compound  system  functional  result
gaseous Pd(MeCp)(allyl)  -  PBE0-D3(BJ)  min. d(Pd-C) (central atom–ligand) 2.066 angstrom; longest palladium-carbon distance from centre to ligand 2.407 angstrom; central Pd atomic charge from intrinsic atomic orbitals 0.71 e; q$_{Bader}$(Pd), central atom 0.36 e
gaseous Pd(allyl)(NH2)⁻  doublet, anion of: (allyl)(amido)palladium  ωB97X-D3(BJ)  shortest Pd–C bond length (central atom to ligand) 2.122 angstrom; maximum centre-to-ligand Pd–C distance 2.390 angstrom; distance between Pd and N 2.045 angstrom; N-Pd-allyl angle 164 degrees
gaseous PdCp(NH2)⁻  doublet, rearranged, anion of: amido(cyclopentadienyl)palladium  ωB97X-D3(BJ)  shortest palladium–carbon distance 2.239 angstrom; distance between Pd and N 1.990 angstrom